compound  space group  functional  remark  v<sub>t</sub> (polycrystal) [km s⁻¹]  Θ<sub>D</sub> (elastic) [K]
LiInMn<sub>2</sub>Sn<sub>2</sub> intermetallic  Imma  PBEsol  -  1.834  228.4
SrYAuSe3  Cmcm  PBEsol  -  1.589  183.3
NaLiIn2O4  I-4  PBEsol  -  2.130  293.6
Ag<sub>2</sub>AuCu<sub>2</sub> intermetallic  Cm  EAM (force field)  doubtful: it relaxed to a cell whose proportions differ from the given one's by over 8%  1.688  229.2
ordered Mg<sub>0.25</sub>Cd<sub>0.5</sub>Zn<sub>0.25</sub>O  Amm2  PBEsol  -  2.166  304.0
K<sub>2</sub>GeBr<sub>4</sub>  C2/m  rev-vdW-DF2  -  1.799  187.7
Sc3CoNiZn  I4/mmm  PET-OMat-S (machine-learned potential)  -  2.729  356.4
ordered Ba<sub>0.5</sub>Ca<sub>0.5</sub>Y<sub>2</sub>O<sub>4</sub>  F-43m  MACE-MPA-0 (machine-learned potential)  -  2.908  376.8
W8Al3C  P422  HSE06  -  2.870  393.4
ordered Ga<sub>0.5</sub>Al<sub>0.5</sub>As  P2/m  r2SCAN  -  3.112  359.0
WPd<sub>2</sub> intermetallic  Immm  PBEsol  -  2.849  387.8
Li<sub>3</sub>AsSe<sub>3</sub>S  Cm  PBEsol  -  1.621  192.8
InB4N5  Imm2  PBEsol  -  6.444  1093
TaWNb8  P-1  MACE-MPA-0 (machine-learned potential)  -  1.419  183.5
Al<sub>3</sub>P<sub>2</sub>Sb  Imm2  r2SCAN  -  3.746  434.9
Ba3CaZn4Ge4  C2/m  PET-OMat-S (machine-learned potential)  -  2.259  248.4